When a surface Al atom (bonded to 5 O, and to N of the adsorbate; 1.9 Å below the adsorbate-free surface's top heavy atom) beside intact adsorbed benzotriazole on a-Al2O3 (7.2 OH/nm²) (θ = 0.90 nm⁻²) is calculated with r2SCAN ΔSCF on r2SCAN+rVV10 geometries (remark: its lab check passed, but had no case like this; one small patch, and a learned potential made the glass; the surface is metastable, as it has a lower form; its calibration, in a metal, may not carry over), the Al 2p3/2 core ionization energy (relative to the vacuum level of the surface with no adsorbate, calibrated using one experimental peak) is 79.73 eV.